Simulation summary

Formula  Space group  Theory  Result
CuKCs$_{2}$F$_{6}$ double perovskite  -  r²SCAN  elastic constant (C11) 78.0 GPa; elastic constant (C12) 22.5 GPa; elastic constant (C44) 16.5 GPa
Ag$_{3}$Mg$_{2}$La$_{3}$  P6$_{3}$/mcm  r²SCAN  mean Bader charge (La) 1.04 e; mean Bader charge (Mg) 1.23 e; mean Bader charge (Ag) -1.84 e
SrRuO3  P63/mmc  HSE06  computed least direct gap 1.09 eV
Ni$_{14}$CoCr  Amm2  r²SCAN  mean Bader charge (Cr) 0.78 e; mean Bader charge (Co) 0.06 e; mean Bader charge (Ni) -0.06 e
RuLaC$_{2}$  Amm2  r²SCAN  states at the Fermi level per eV per atom of its element (La 5d) 0.23; states at the Fermi level per eV per atom of its element (La 4f) 0.077; states at the Fermi level per eV per atom of its element (Ru 4d) 0.73; states at the Fermi level per eV per atom of its element (C 2p) 0.15
MnCeSr$_{2}$O$_{6}$  P2$_{1}$/c  r2SCAN+U  energy of formation -3.00 eV/atom
Cu$_{2}$AgCsSe$_{2}$  C2/m  r2SCAN+rVV10  nearest neighbours (Cu–Se) 2.27 Å; nearest neighbours (Ag–Se) 2.53 Å; nearest neighbours (Cs–Se) 3.58 Å
AgY$_{3}$C  Pnma  r²SCAN  net moment 0.20 μB/atom
HgCsSbCl$_{6}$  P312  r2SCAN+rVV10 shifted to the HSE06 gap  onset of direct absorption at 1 per μm 3.71 eV; computed onset above band gap 0.23 eV; onset of direct absorption at 10 per μm 4.58 eV; direct absorption at 589 nm 0.00 per μm; efficiency of an ideal solar cell 0.5 μm thick by direct absorption 0.3 %
SrTeS3  P21/m, No. 11  r2SCAN+rVV10  electrons per atom (filled shells, Te 5s) 1.9; band centre from the valence band top (filled shells, Te 5s) -11.47 eV; electrons per atom (filled shells, Te 5p) 3.0; electrons per atom (filled shells, S 3p) 4.9; band centre from the valence band top (filled shells, S 3p) -2.35 eV
EuCeB$_{8}$  Cmmm  r²SCAN  net moment 0.00 μB/atom
RuMgGe  P4/nmm  r²SCAN  plasma frequency 2.90 eV; rms Fermi velocity 4.29 ×10⁵ m/s; resistivity times mean free path 26.2 ×10⁻¹⁶ Ω m²; lowest plasma frequency 1.23 eV; highest plasma frequency 3.45 eV; resistivity times mean free path along best axis 18.7 ×10⁻¹⁶ Ω m²